PdNi4 (C2/m) by WC => D(E) averaged from about 0.2 eV below to about 0.2 eV above E_F 1.678 states/eV per atom, spin polarisation of the electronic states near the Fermi level -80.89 %, max. atomic spin moment m_s 0.691 μB
CrFeSe6Sr2 (Fm-3m, #225) by DFT (LDA) => D(E) averaged from about 0.2 eV below to about 0.2 eV above E_F 0.948 states/eV per atom, spin polarisation of the electronic states near the Fermi level 13.62 %, max. atomic spin moment m_s 2.558 μB